orthorhombic ScYO<sub>3</sub> (Ibca, orthorhombic); r2SCAN; Y-projected ⟨ω<sub>ph</sub>⟩ 208 1/cm; Sc-projected ⟨ω<sub>ph</sub>⟩ 270 1/cm; O-projected ⟨ω<sub>ph</sub>⟩ 414 1/cm
hexagonal Ag<sub>2</sub>Ba (P6/mmm, hexagonal); r2SCAN; Ba-projected ⟨ω<sub>ph</sub>⟩ 72 1/cm; Ag-projected ⟨ω<sub>ph</sub>⟩ 82 1/cm
ordered Sr0.5Ca0.5CO3 (No. 26); r2SCAN; Sr-projected ⟨ω<sub>ph</sub>⟩ 136 1/cm; Ca-projected ⟨ω<sub>ph</sub>⟩ 211 1/cm; C-projected ⟨ω<sub>ph</sub>⟩ 1010 1/cm; O-projected ⟨ω<sub>ph</sub>⟩ 495 1/cm
monoclinic PtCoNd<sub>2</sub>O<sub>6</sub> (P2<sub>1</sub>/c, monoclinic); r2SCAN+U; Nd-projected ⟨ω<sub>ph</sub>⟩ 137 1/cm; Co-projected ⟨ω<sub>ph</sub>⟩ 216 1/cm; Pt-projected ⟨ω<sub>ph</sub>⟩ 193 1/cm; O-projected ⟨ω<sub>ph</sub>⟩ 418 1/cm